Task: estimate the HISS result for V2Fe (No. 164) (at 7.5 gigapascals).
Answer: calculated E_g 0.00 eV

Q: What does r2SCAN meta-GGA give for SrSbNO2 (No. 46)?
A: The volume is 13.1 Å3/atom.

Task: estimate the DFT (PBEsol) result for MgZrIrIn (No. 216).
Answer: total (electronic + ionic) dielectric constant 36.8

Q: What does DFT (PBEsol) give for Li2InGaSe4 (I-42m) (remark: doubtful)?
A: The reciprocal of the direction-averaged inverse hole effective mass is 0.413 mₑ.

Q: What does rVV10 give for PtNiSe4 (No. 12)?
A: The volume is 20.4 Å3/atom.

Q: What does MACE-MPA-0 (machine-learned potential) give for Zr6C2B (P-31m)?
A: The heat of formation is -0.54 eV/atom.

Task: estimate the HSE06 hybrid DFT result for Cs2Sb2STe2Se (P1).
Answer: calculated E_g 2.01 eV

Q: What does LDA+U+SOC give for EuAg2Zn2 (No. 139)?
A: The magnetic moment per atom is 1.43 μB/atom.

Task: estimate the DFT (PBEsol) result for ilmenite MgSnO3.
Answer: minimum optical phonon frequency ω_min at the Γ point (imaginary modes negative) 152.9 1/cm

Task: estimate the HSE03 result for Zn3CdO2S2 (No. 5) ((001)-plane biaxial strain: +3%, cell clamped out of plane).
Answer: calculated E_g 1.72 eV

Q: What does optB88-vdW give for La2Y2PSbBi2 (No. 10) (under biaxial strain of -2.4% in the (100) plane)?
A: The N(E) within ~0.2 eV of E_F is 0.164 states/eV per atom.

Q: What does r²SCAN+D3(BJ) give for WSSe (No. 164) (under biaxial strain of -1.6% in the (0001) plane)?
A: The a is 3.181 angstrom, the c-axis length is 12.83 angstrom, the density is 8.713 g cm⁻³, the avg. NN distance r_NN is 2.439 angstrom, the smallest first-neighbour distance of tungsten is 2.401 angstrom and the longest W–neighbour distance in the first coordination sphere is 2.515 angstrom.

Q: What does HSE06 hybrid DFT give for Hf2ZrTiO8 (No. 121)?
A: The density is 7.919 g cm⁻³, the avg. NN distance r_NN is 1.971 angstrom, the a is 5.014 angstrom, the c-axis length is 10.41 angstrom and the mean distance d_avg of the 4 nearest atoms from the Ti site is 1.842 angstrom.

Q: What does MACE-MPA-0 (machine-learned potential) give for Li3MoO3F3 (R3)?
A: The volume is 11.0 Å3/atom.

Q: What does rVV10 give for As2SSe2 (R-3m)?
A: The shear modulus (VRH average) is 26.46 GPa, the Hill Young's modulus E_H is 65.74 GPa, the elastic stiffness constant C11 is 113.7 GPa, the elastic stiffness constant C12 is 26.17 GPa and the elastic stiffness constant C13 is 23.19 GPa.

Task: estimate the r²SCANh result for Cd3HgS2Se2 (No. 160).
Answer: calculated min. direct gap 1.149 eV

Q: What does HSE06 hybrid DFT give for Ni2In-type MnCoGe?
A: The minimum optical phonon frequency ω_min at the Γ point (imaginary modes negative) is 10.12 1/cm.

Q: What does SOGGA give for Cd2MnSe3 (No. 186) (remark: not the ground state)?
A: The volume is 26.7 Å3/atom.

Task: estimate the vdW-DF3-opt1 result for ZnSc2SnN4 (I-4).
Answer: volume 13.8 Å3/atom

Q: What does r2SCAN meta-GGA give for Ga2Al4P3As3 (P3m1)?
A: The heat of formation is -0.60 eV/atom.

Q: What does BEEF-vdW give for ZnSnBi2 (No. 122)?
A: The N(E) within ~0.2 eV of E_F is 0.093 states/eV per atom.

Q: What does DD-r²SCANH+SOC give for Hf2SnS2Se4 (No. 156) (+2% axial strain along [11-20] at fixed cross-section)?
A: The calculated min. direct gap is 2.126 eV.

Task: estimate the r2SCAN meta-GGA result for AlGa (P-6m2) (on the lattice of MgGa).
Answer: calculated E_g 0.00 eV

Task: estimate the HSEsol result for Cu (Fm-3m).
Answer: N(E) within ~0.2 eV of E_F 0.219 states/eV per atom and ⟨v_F⟩ 14.86 10⁵ m/s

Task: estimate the DFT (PBEsol) result for HfTiAuCu (P4mm).
Answer: volume 16.4 Å3/atom

Task: estimate the HSE06 hybrid DFT result for MgHgZn2S4 (No. 160).
Answer: calculated min. direct gap 2.013 eV

Q: What does r²SCAN+rVV10 give for Zr5VC6 (No. 164)?
A: The N(E) within ~0.4 eV of E_F is 0.250 states/eV per atom.

Task: estimate the r2SCAN meta-GGA result for Lu2CN2O2 (No. 194).
Answer: minimum optical phonon frequency ω_min at the Γ point (imaginary modes negative) -39.74 1/cm

Task: estimate the SG4 result for WC-type RuB (under biaxial strain of -2% in the (10-10) plane).
Answer: N(E) within ~0.2 eV of E_F 0.288 states/eV per atom, ⟨v_F⟩ 6.520 10⁵ m/s, strain energy 19.08 meV atom⁻¹ and mean in-plane stress σ_∥ (positive = tensile) -15.57 GPa

Task: estimate the BEEF-vdW result for CoSn2 (I4/mcm).
Answer: N(E) within ~0.4 eV of E_F 0.636 states/eV per atom

Task: estimate the DFT (PBEsol) result for Lu4Se5S (No. 2) (remark: doubtful).
Answer: total (electronic + ionic) dielectric constant 19.5

Q: What does r2SCAN meta-GGA give for ZrCuSn (P-6m2)?
A: The heat of formation is -0.39 eV/atom.